Calculated properties

* MgLaNO in #29, (100) slab, 5.7 Å thick layer: r2SCAN meta-GGA CBM depth below vacuum 1.49 eV
* KSnBr3 in Cmcm, (100) surface, 4.3 Å film: r2SCAN meta-GGA CBM depth below vacuum 2.46 eV
* Mg2Cd3SeTe4 in R3m, (11-20) surface, 9.0 Å film: r2SCAN meta-GGA CBM depth below vacuum 3.71 eV
* RbNa2NiO2 in #139, (100) slab, 6.9 Å thick layer: r2SCAN meta-GGA CBM depth below vacuum 1.70 eV
* LaCrS3 in #62, (001) slab, 6.5 Å thick layer: r2SCAN meta-GGA CBM depth below vacuum 3.69 eV
* Fr2Tl3I5 in #12, (010) slab, 5.1 Å thick layer: HSEsol CBM depth below vacuum 1.72 eV
* Pb3Zn2S2Te3 in #8, (010) slab, 6.1 Å thick layer: r2SCAN meta-GGA CBM depth below vacuum 4.63 eV
* MgPb3S3Se in #8, (010) slab, 4.1 Å thick layer: HISS CBM depth below vacuum 2.65 eV
* antifluorite Li2S in Fm-3m, (110) surface, 12.0 Å film: HSE06@PBE CBM depth below vacuum 1.59 eV
* Sr5Sn2 in C2/c, (001) surface, 4.2 Å film: HSE06 hybrid DFT (remark: doubtful: this k-mesh is coarse for a metal) CBM depth below vacuum 2.02 eV
* Cs2TlAs in P21/m, (010) surface, 9.9 Å film: HSE06 hybrid DFT CBM depth below vacuum 1.56 eV
* Zn3SeTe2 in #9, (010) slab, 18.8 Å thick layer: GGA-PBEsol CBM depth below vacuum 3.80 eV
* Pb3Sn2SeTe4 in #139, (100) slab, 8.9 Å thick layer: GGA-PBEsol CBM depth below vacuum 4.12 eV
* Sr3SeTe2 in Immm, (010) surface, 13.0 Å film: AM05 CBM depth below vacuum 2.02 eV
* In3Al2NP4 in Cm, (010) surface, 5.9 Å film: GGA-PBEsol CBM depth below vacuum 4.62 eV
* Hf2CN4 in #164, (11-20) slab, 8.8 Å thick layer: optB88-vdW CBM depth below vacuum 3.28 eV
* CdClI, 2D sheet: HISS CBM depth below vacuum 3.04 eV
* yttrium indium oxide in #62, (100) slab, 5.8 Å thick layer: vdW-DF-cx CBM depth below vacuum 3.86 eV
* CsNa2Bi in #225, (110) slab, 5.7 Å thick layer: HSE06 hybrid DFT CBM depth below vacuum 1.77 eV
* Sb2SSeTe, neutral S vacancy (site 1 of 2) in a sheet, periodic cell with 20 atoms: DFT-LDA CBM depth below vacuum 4.58 eV
* La2ZnVO6 in #148, (11-20) slab, 5.6 Å thick layer: GGA-PBEsol CBM depth below vacuum 2.95 eV
* Pb2CdSeTe2 in #12, (110) slab, 8.3 Å thick layer: HSE06 hybrid DFT CBM depth below vacuum 3.32 eV
* WMo2Se6, 2D sheet: WC CBM depth below vacuum 3.68 eV
* Sc2Bi2Sb2Te9, neutral Sb-on-Sc antisite defect (site 1 of 2) in a sheet, periodic cell with 30 atoms: MS1 (remark: doubtful) CBM depth below vacuum 4.20 eV